compound; symmetry; system; lab value; functional; remark; result
CCoLa; Cmcm, No. 63; -; -; r2SCAN+rVV10; -; mean atomic volume 17.9 A^3/atom
Bi₂PZr₂; P3̄m1, No. 164; -; -; PBE; -; mean atomic volume 26.2 A^3/atom
H|Ge6|CN at +1.5% strain with 8×10¹² electrons per cm²; -; -; -; r²SCAN; -; Stark shift of the band gap -104 meV
tetragonal BiBrO; -; (001) surface; BiBrO (P4/nmm): ionisation energy 5.94 eV (as-prepared powder, UPS); HSE06, with the vacuum from r2SCAN+rVV10; -; "ionisation energy (IE) of the most stable crystal face calculated with HSE06 7.81 eV; HSE06 electron affinity 4.74 eV"
Hf₄Re₃W₉Y₂; C2/m, No. 12; (001) surface; -; PBE; -; surface formation energy 2.23 J m-2
CsLaS₄Si; Pnma, No. 62; -; -; r2SCAN+rVV10; -; heat of formation -1.74 eV per atom
MgMoO₃; C2/m, No. 12; -; -; r²SCAN; -; theoretical energy band gap 0.00 eV
Si: silicon with 1 Al, 1 Si and 1 H added, in charge state +2, structure 264d0d; -; -; -; our DFT code (PBEsol); -; energy relative to the initial configuration -0.93 eV
Al2TeSe; P3m1; -; -; rev-vdW-DF2; -; "crystallographic density Dx 3.85 g cm⁻³; energy above the convex hull of competing phases 28 meV per atom"
MgTeF6; R-3; -; -; r²SCAN; -; high-frequency dielectric constant ε∞ (r2SCAN) 2.41
LiAlSe2; Pna21; -; -; DD-RSH-CAM with spin-orbit coupling; -; offset of the lowest direct gap above the band gap calculated with DD-RSH-CAM 0.00 eV
Ca₅Hf₄O₁₆Sr₃; C2, No. 5; -; -; r²SCAN; -; high-frequency dielectric constant ε∞ (r2SCAN) 3.45
CuMgSi; P4/nmm, No. 129; -; -; r²SCAN; -; heat of formation -0.16 eV per atom
Ga₂NiZr; I4mm, No. 107; -; -; r²SCAN; -; heat of formation -0.63 eV per atom
gallium-doped Ge–50% Si alloy grown at 900 °C with a dopant concentration of 10^19.5 cm⁻³; -; -; -; our DFT code (r2SCAN); an upper limit; log10 of the compensating charge density in cm⁻³ 12
CuZnS2; P-4m2; -; -; r²SCAN; -; net spin moment 0.00 Bohr magnetons per atom
In₅Pd₃; R3̄m, No. 166; -; -; r²SCAN; -; mean atomic volume 20.7 A^3/atom
FeH₆Mg₂; Fm3̄m, No. 225; H self-interstitial (Hᵢ); -; r2SCAN, against HSE06's band edges; -; "depth of the hydrogen interstitial donor level below the conduction band edge 0.92 eV; defect acceptor level above the valence band edge 3.34 eV; ionisation energy of the defect's deepest level with respect to the closer band edge 0.92 eV"
P₄PbRh₆; P6̄m2, No. 187; -; -; PBE; -; net spin moment 0.00 Bohr magnetons per atom
P₂Pt₃; Ibam, No. 72; compare: mixture; -; RPBE against the same mixture; -; energy above the competing-phase mixture (RPBE) 99 meV per atom
AlF₆LiZn; P4̄2₁m, No. 113; -; -; r²SCAN; -; "crystallographic density Dx 3.84 g cm⁻³; energy above the convex hull of competing phases 30 meV per atom; cohesive energy 4.59 eV per atom"
Al Σ11(113) grain boundary with two B atoms; -; -; -; VASP (PBEsol); -; "grain boundary energy (GBE) -0.364 J m-2; segregation energy E_seg -0.651 eV per solute; GB expansion δz 0.532 Å"
SrCd2Br6; P-31m; -; -; HSE06; -; theoretical smallest direct gap 4.22 eV
AcPtSn; I4₁md, No. 109; -; -; r2SCAN+rVV10; -; "crystallographic density Dx 10.87 g cm⁻³; energy above the convex hull of competing phases 21 meV per atom; cohesive energy 5.55 eV per atom; electronic DOS g(EF) 0.56 per eV per atom"